Computed values

When an O vacancy (charge 0; 3.9 Å into the amorphous SiO2 from the interface; nearest its centre are Si at 1.2 Å, Si at 1.2 Å and O at 2.4 Å) in a stack of SiO2 on Si(001) is calculated with PBEsol on HSE06 geometries (remark: atoms' shifts narrowly missed their lab check; one small model of the interface), the defect-induced initial-state ΔE_B(Si 2p) for one atom at a distance of 3.5 Å from the defect center is 0.08 eV, the defect-induced initial-state ΔE_B(O 1s) for one atom at a distance of 3.5 Å from the defect center is 0.04 eV, the defect-induced initial-state ΔE_B(O 1s) for one atom at a distance of 3.6 Å from the defect center is -0.01 eV, the defect-induced initial-state ΔE_B(Si 2p) for one atom at a distance of 3.7 Å from the defect center is -0.01 eV, the defect-induced initial-state ΔE_B(O 1s) for one atom at a distance of 3.9 Å from the defect center is -0.12 eV and the initial-state Si 2p core-electron binding energy shift (ΔCEBE) induced by the defect on one atom lying 4.0 Å from its centre, the lower in value of 2 classes at that radius is -0.03 eV.